When a film of cadmium telluride (110) on zinc tungstate (111) is calculated with r2SCAN+rVV10 with HSE06 band edges, the valence band discontinuity ΔEv (positive if higher in CdTe) is 2.69 eV and the conduction band discontinuity ΔEc (positive if higher in CdTe) is -0.371 eV.

We ran r2SCAN+rVV10 with HSE06 band edges on a film of silver thiophosphate (100) on magnesium oxide (100) and found that its valence band discontinuity ΔEv (positive if higher in Ag3PS4) is 0.990 eV and its conduction band discontinuity ΔEc (positive if higher in Ag3PS4) is -3.41 eV.

We ran r2SCAN+rVV10 with HSE06 band edges on a film of cesium peroxide (011) on copper gallium diselenide (110) and found that its valence band discontinuity ΔEv (positive if higher in CsO) is 0.680 eV and its conduction band discontinuity ΔEc (positive if higher in CsO) is 2.54 eV.

We ran r2SCAN+rVV10 with HSE06 band edges on a film of antimony telluride (0001) on strontium metavanadate (100) and found that its valence band discontinuity ΔEv (positive if higher in Sb2Te3) is 3.70 eV and its conduction band discontinuity ΔEc (positive if higher in Sb2Te3) is -0.293 eV.